{"compound": "amorphous In-Zn oxide (In:Zn = 1:3)", "system": "Zn atom (bonded to 5 O; 3.91 Å from the defect) at an O vacancy holding one H (charge -1; as H on metal; the missing O was bonded to 1 In and 3 Zn; nearest metals In at 1.4 Å, Zn at 1.8 Å, Zn at 2.1 Å, Zn at 2.7 Å and Zn at 3.3 Å)", "method": "LAK on r2SCAN geometries", "remark": "such values missed their lab check; a learned potential made the glass; it may ionize in a larger cell; metals trap two of the electrons, and in HSE06 such forms are almost never as stable as charge +1", "C_Q (e²qQ/h) of ⁶⁷Zn [MHz]": 20.4}
{"compound": "amorphous In-Ga-Zn-O (In:Ga:Zn = 4:2:3)", "system": "Zn atom (bonded to 4 O at 1.91 to 2.05 Å), no defects, quench #1", "method": "r2SCAN meta-GGA", "remark": "such values missed their lab check; a learned potential made the glass", "C_Q (e²qQ/h) of ⁶⁷Zn [MHz]": -13.0, "electric field gradient asymmetry parameter": 0.41}